formula	space group	case	method	remark	result
the gas-phase dissociative electron attachment e⁻ + ZrHCl → ZrCl + H⁻	-	-	ωB97M-V//ωB97X-D3(BJ)	not checked against measurements; a ground state's spin is unsure	0 K thermochemical limit for the reaction 2.37 eV
4H-SiC	-	V_Si–P_C, on the hexagonal site of C and the quasi-cubic site of Si, net spin 1 μB at charge -2 and 0 μB at charge -3, in a metastable form at charge -3	DD-r2SCAN	the same atoms are lower as another defect; such values missed their lab check	FWHM at 0 K of the luminescence from hole capture by a centre of charge -3 0.33 eV
Ta((CH3)3CN)(CH3NCH2)(N(CH3)2)2 adsorbed on N-terminated ε-TaN(10-11)	-	-	RPBE//rev-vdW-DF2	the same calculation in rev-vdW-DF2 missed its lab check	ΔEf [Ta(s), CH4(g), NH3(g), H2(g) reference] 8.83 eV
a-ZrO2 on a-Al2O3	-	Zr atom (bonded to 7 O at 2.02 to 2.28 Å; 3.0 Å from the defect's centre; 3.2 Å into the amorphous ZrO2 from the interface) at an O vacancy (charge +2; 1.7 Å into the amorphous ZrO2 from the interface) in a stack	HSE06 ΔSCF	atoms' shifts narrowly missed their lab check; one small model of the interface; includes a wider rearrangement of the stack	Zr 3d core-level shift with respect to the mean binding energy in the interior of a-ZrO2 without the defect 0.54 eV
amorphous In-Ga-Zn oxide (In:Ga:Zn = 2:1:1)	-	H atom (neighbours Zn at 1.69 Å (which has 4 O), In at 2.07 Å (5 O); nearest O at 2.32 and 2.45 Å) at interstitial H (charge 0; as H on metal; nearest metals Zn at 1.7 Å, In at 2.1 Å, Zn at 2.6 Å, In at 2.8 Å and In at 3.0 Å)	HSE06 on r2SCAN geometries	a learned potential made the glass; the structure isn't a minimum in HSE06; this form is never the stable one in HSE06	spin-up minus spin-down s-electron count in the atomic PAW sphere 0.177 electrons
amorphous SiO2 surface bearing 4.1 OH groups per nm²	-	MoO2Cl2 adsorbed on a full inhibitor layer of hexamethyldisilazane (bound by SiMe3(NHSiMe3) + H* → SiC3H9* + SiC3H11N; 2.8 per nm²), less one molecule per cell,, 1.45 nm² cell	transition-state theory on r2SCAN+rVV10	not checked against measurements; one patch of a glass that a learned potential made; the slab has a lower form; with estimated vibrations	lg(k_des/s⁻¹), molecular desorption, T = 250 °C 12.8
isomerization of cyclic CCCH2CCCHCHCH(ads) to CH2CCCHCHCHCC(ads) over Al/Ir-terminated IrAl (110)	-	-	harmonic transition-state theory on r2SCAN+rVV10//rev-vdW-DF2	the same calculation in rev-vdW-DF2 missed its lab check on barriers; the barrier may be too low, as DFT didn't follow the whole path	200 °C forward rate constant, log10(k/s⁻¹) 1.9; 300 °C forward rate constant, log10(k/s⁻¹) 4.0; 400 °C forward rate constant, log10(k/s⁻¹) 5.4; log₁₀ of the backward rate constant kb (s⁻¹) at 300 °C 3.3
amorphous Si2N2O with 1.7 NH2, 3.4 OH and 3.4 NH per nm²	-	(tert-butyl)phosphine adsorbed, 1.18 nm² cell, gas at 10 Pa	transition-state theory on optB88-vdW//r2SCAN+rVV10	not checked against measurements; one patch of a glass that a learned potential made; the slab has a lower form	log₁₀ of the equilibrium fractional surface coverage of the undissociated molecule at 250 °C, reactions excluded -6.6
InGaZnO4	P2/m	V_In center, Ga and Zn ordered in rows, charge -1, spin 1, on the In site with 6 O at a mean 2.19 Å, about C2h symmetry, nucleus: In with 6 O at 2.12 to 2.28 Å, 3.98 Å from the atom with the most spin, mean of 2 alike	HSE	this charge is never the stable one; the isotropic part lacks core polarization	principal ¹¹⁵In hyperfine coupling constant of smallest magnitude -2.75 MHz; principal ¹¹⁵In hyperfine coupling constant of intermediate magnitude -2.89 MHz; A(¹¹⁵In) principal value (largest in magnitude) -3.22 MHz
β-Ga2O3	-	Au_Ga center, octahedral Ga site, charge +2, no free-carrier scattering, 1e20 defects/cm³	PBEsol (partly with r2SCAN force constants) + T-matrix and Boltzmann transport	the same calculation in r2SCAN missed its lab check on dopants that give free carriers; the defect's scattering is probably a little low; the longest shear waves are probably too slow	mean phonon-defect scattering rate τ⁻¹ at a frequency of 1 THz 0.71 ns⁻¹
HfZrO4	Pc	vacancy of O next to interstitial H, an ordered alloy, in its lowest form at each charge	DD-r2SCAN	not checked against measurements	relaxation volume for q = -3, EF at the VBM 4.5 Å³; relaxation volume ΔV_rel of the -3 charge state, Fermi energy at the conduction band edge -2.0 Å³; slope of defect formation energy vs. (001) biaxial tensile strain, charge state -3, Fermi level at VBM 23 meV/%; strain coefficient of the formation energy for uniaxial stress along [100], tension positive, charge state q = -3, EF = VBM 96 meV/%
gas-phase reaction GeCl3(NHiPr) → GeCl3 + NHiPr	-	-	r2SCAN-D4//PBE0-D3(BJ)	not checked against measurements	bond-breaking enthalpy at 298 K 299.9 kJ/mol